First-principles data

Ti-N scission by HCl at an oxidized Ti nitride surface (aqueous, cluster model Ti(OH)3-NH2), extra explicit H2O: 3, etchant: 1 mol/L, preassociated, pathway: metal binds incoming ligand first
functional: ωB97M-V/C-PCM//B3LYP-D4
remark: this method missed its lab check; includes the metal's uptake of water; the metal may hold too few waters
first transition-state free energy referenced to the reactants at infinite separation (titanium–chlorine bond formation, 25 °C): -54.9 kJ mol⁻¹
G_rel of the intermediate after coordination of a new non-water ligand to the metal and before bond cleavage (25 °C, reference: separated reactants): -67.4 kJ mol⁻¹
ΔG‡(TS2) with respect to the separated reactants for Ti–N bond scission at 25 °C: -28.0 kJ mol⁻¹

aqueous cleavage of the Ge-O bond of GeH2(GeH3)-OH (a cluster model of germanium) by water, neat H₂O, associative path, 3 added explicit H₂O
functional: PBE0-D3(BJ)/SMD//B3LYP-D4
remark: this method missed its lab check; in ωB97M-V/SMD it lies below a neighboring minimum, so is no barrier from that side
G(TS1) − ΣG(isolated reactants) at 25 °C (Ge–O bond formation and 2 H transfers): 91.7 kJ mol⁻¹
Gibbs free energy of TS2 (Ge–O bond cleavage with 2 H transfers) relative to the separated reactants at 25 °C: 93.4 kJ mol⁻¹

the aqueous oxidation of the Ge-Ge bond of GeH(GeH3)(OH)-GeH3 (a cluster model of germanium) by H2SO5, 3 further explicit waters, etchant at 1 mol/L, its parts already together, multistep oxidation
functional: PBE0-D3(BJ)/SMD//B3LYP-D4
remark: this method missed its lab check; no saddle was found, so a constrained structure stands in for it
first transition-state free energy referenced to the reactants at infinite separation (germanium–oxygen bond formation, 25 °C): 28.6 kJ mol⁻¹

attack of aqueous F⁻ that breaks the Si–Si bond of the SiGe cluster model SiF3-Si(SiH3)(GeH3)2, microsolvated by 3 extra waters, 1 mol/L etchant, associative route
functional: ωB97M-V/SMD//B3LYP-D4
remark: this method missed its lab check; no saddle was found, so a constrained structure stands in for it
first transition-state free energy referenced to the reactants at infinite separation (silicon–fluorine bond formation, 25 °C): 27.8 kJ mol⁻¹

aqueous cleavage of the Si-O bond of Si(C(CH3)3)(OH)2-OSiH3 (a cluster model of a low-k film or a silane's monolayer) by water (helped by H3PO4), microsolvated by 3 extra waters, 1 mol/L etchant, associative route
functional: ωB97M-V/SMD//B3LYP-D4
remark: this method missed its lab check; in ωB97M-V/SMD it lies below a neighboring minimum, so is no barrier from that side
G(TS1) − ΣG(isolated reactants) at 25 °C (Si–O bond formation and 2 H transfers): 105.8 kJ mol⁻¹

silicon oxidation by aqueous H2O2 in the cluster approximation (Si-Si bond of Si(SiH3)(OH)2-SiH3), stepwise oxidation mechanism, 6 additional explicit waters, etchant concentration 1 mol/L
functional: ωB97M-V/C-PCM//B3LYP-D4
remark: this method missed its lab check; in ωB97M-V/SMD it lies below a neighboring minimum, so is no barrier from that side
relative Gibbs energy of TS1 (Si-O bond forming and H transfer, 25 °C, separated reactants taken as zero): 71.4 kJ mol⁻¹

rupture of the Ge–O linkage of GeF3–OSi(OH)3 (a molecular model of germanium silicate) on reaction with HF in water, microsolvated by 3 extra waters, 1 mol/L etchant, associative route
functional: ωB97M-V/SMD//B3LYP-D4
remark: this method missed its lab check; no saddle was found, so a constrained structure stands in for it
first transition-state free energy referenced to the reactants at infinite separation (germanium–oxygen bond formation, 25 °C): 20.4 kJ mol⁻¹

oxidation of the Si-Si bond of SiF3-SiH3 (Si cluster model) by H2O2(aq) with F⁻(aq), 3 additional explicit water molecules, 1 M preassociated etchant, stepwise oxidation
functional: LC-ωPBE-D3(BJ)/SMD//B3LYP-D4
remark: this method missed its lab check; no saddle was found, so a constrained structure stands in for it
first transition-state free energy referenced to the reactants at infinite separation (silicon–fluorine bond formation, 25 °C): 27.0 kJ mol⁻¹

GeH(GeH3)(OH)-GeH3 germanium cluster model with its Ge-Ge bond oxidized by H2O2 and HCl in aqueous solution, 3 additional explicit water molecules, 1 M preassociated etchant, stepwise oxidation
functional: PBE0-D3(BJ)/SMD//B3LYP-D4
remark: this method missed its lab check; no saddle was found, so a constrained structure stands in for it
first transition-state free energy referenced to the reactants at infinite separation (germanium–oxygen bond formation, 25 °C): 20.7 kJ mol⁻¹

the aqueous cleavage of the Ge-Ge bond of Ge(OGeH3)(GeH3)2-GeH3 (a cluster model of germanium under its native oxide) by water, 3 further explicit waters, in pure water, associative path
functional: LC-ωPBE-D3(BJ)/SMD//B3LYP-D4
remark: this method missed its lab check; in ωB97M-V/SMD it lies below a neighboring minimum, so is no barrier from that side
relative Gibbs energy of TS1 (Ge-O bond forming and H transfer, 25 °C, separated reactants taken as zero): 135.3 kJ mol⁻¹
free energy of the H-transfer transition state TS3 relative to the isolated reactants at 25 °C: 133.4 kJ mol⁻¹

water attack on SiH(SiH3)F-H (a cluster analogue of silicon) with Si–H bond rupture in aqueous media, neat H₂O, associative path, 3 added explicit H₂O
functional: PBE0-D3(BJ)/SMD//B3LYP-D4
remark: this method missed its lab check; in ωB97M-V/SMD it lies below a neighboring minimum, so is no barrier from that side
G(TS1) − ΣG(isolated reactants) at 25 °C (Si–O bond formation and 2 H transfers): 57.2 kJ mol⁻¹

aqueous cleavage of the Si-H bond of Si(OSiH3)(SiH3)2-H (a cluster model of silicon's native oxide) by F⁻ with NH4⁺, 3 extra explicit H2O, [preassociated etchant] = 1 M, associative mechanism
functional: ωB97M-V/SMD//B3LYP-D4
remark: this method missed its lab check; no saddle was found, so a constrained structure stands in for it
first transition-state free energy referenced to the reactants at infinite separation (silicon–fluorine bond formation, 25 °C): 53.8 kJ mol⁻¹